Calculated properties

compound; symmetry; case; theory; remark; result
TiSe5; Cmcm; -; HSE06+D3(BJ); doubtful: the k-points may have missed a band edge, or a crossing of bands; calculated energy separation between the highest filled and lowest empty states 0.075 eV
Cu3VS4; I-42m; Mo on the vanadium site, 1 out of 4; DFT (LDA); doubtful: the moment doesn't fit the electron count, so bands are partly filled on this k-mesh; calculated energy separation between the highest filled and lowest empty states 0.000 eV
Ag2CdSnS4; Pm; -; DFT (LDA); -; calculated energy separation between the highest filled and lowest empty states 0.000 eV
ordered PbS0.75Te0.25; Cmmm; Br on the S site (site 2 of 2), 1 out of 12; DFT (PBEsol); -; calculated energy separation between the highest filled and lowest empty states 0.000 eV
Ga3PAsSb; Pmn21; neutral As on the Ga site (next to 1 P and 3 Sb), 24 atoms per supercell; hybrid DFT (HSE06); -; calculated energy separation between the highest filled and lowest empty states 0.176 eV
In6AlAs4Sb3; Cm; Sn on the In site (site 3 of 6), 1 out of 18; hybrid DFT (HSE06); -; calculated energy separation between the highest filled and lowest empty states 0.000 eV
ScBiS2; P1; neutral S vacancy (site 4 of 4), 32-atom cell; hybrid DFT (HSE06); -; calculated energy separation between the highest filled and lowest empty states 0.000 eV
LaBiO3; R-3; neutral Bi vacancy, 30-atom cell; HSE12; -; "calculated energy separation between the highest filled and lowest empty states 1.488 eV; net spin magnetic moment per cell 1 μ_B; maximum atom-resolved spin moment 0.175 μ_B"